First-principles data

Q: What does RPBE on r2SCAN geometries give for Be at an Ru site in a-Ru80P20 (mean over sites) (remark: not checked against measurements; a learned potential made the glass; sites were chosen for an easy hop of the host's atom)?
A: The attractive interaction energy with a neighbouring Ru vacancy (negative if repulsive) is 0.03 eV.

Q: What does r2SCAN give for In at an Ru site in a-Ru80P20 (mean over sites) (remark: not checked against measurements; a learned potential made the glass; sites were chosen for an easy hop of the host's atom)?
A: The attractive interaction energy with a neighbouring Ru vacancy (negative if repulsive) is 0.51 eV.